Computed values

MoKCs₂Br₄Cl₂ (space group I4/mmm) was studied in optPBE-vdW, where its electron effective mass m* equals 1.97 mₑ.

Within rVV10, an isolated sheet of copper(II) sulfate (CuSO₄) (space group P2₁/m) (1-layer-thick film) (remark: not the ground state; doubtful) is found to have an electron effective mass m* of 5.84 mₑ.

An isolated sheet of CdSrAsI (space group R3̄m) (2-layer stack) was studied in r2SCAN+D3(BJ), where its electron effective mass m* equals 0.11 mₑ.

Within r2SCAN+rVV10, Sc₂S₂BrI (space group Pmm2) (remark: doubtful) is found to have an electron effective mass m* of 1.76 mₑ.